Computed values

formula & system & theory & remark & quadrupole coupling C_Q of ¹⁷O [MHz] & field-gradient asymmetry η \\
\hline
amorphous phase of InGaZnO$_{4}$ (270 K/ps quench) & O atom (bonded to 2 In, 1 Ga and 1 Zn; 2.53 Å from the defect) at an O vacancy holding two H (charge +2; as one H on metal and a hydroxyl; the missing O was bonded to 2 In and 2 Ga; nearest metals Ga at 1.8 Å, In at 2.0 Å, Ga at 2.4 Å, In at 2.6 Å and In at 3.7 Å) & r2SCAN & such values missed their lab check; a learned potential made the glass & 4.31 & 0.40 \\